Calculated properties

formula, symmetry, case, functional, result
HfNb3C4, "C2/m, No. 12", (101)-oriented surface, r²SCAN, electron work function 3.48 eV
Ti3SbN, "Pm-3m, No. 221", -, r²SCAN, largest atom-resolved magnetic moment 0.57 μB; magnetisation μ0M 0.46 T; spin polarization ratio at the Fermi energy (absolute value) 7 %; FM stabilisation energy against the most favourable competing order 22 meV per magnetic atom
Sc3AgGa2, "P-3m1, No. 164", (10-18)-oriented surface, r²SCAN, electron work function 3.59 eV
Al31Si16BiTe16, "P2, No. 3", -, HSEsol, average volume per atom 26.1 A^3/atom